DFT results

gaseous TiH2Cl2⁺, doublet, rearranged, cation of: dichlorodihydridotitanium by ωB97X-D3(BJ) → shortest Ti–H distance 2.049 Å, shortest Ti–Cl distance 2.129 Å